With HSE06+BSE, we obtain for ZnBe₂MgSe₄ (space group P4̄2m) a BSE refractive index at 589 nm of 2.644. With r²SCAN, we obtain for β-HfBaP₂O₈ a mean atomic volume of 15.0 Å^3/atom.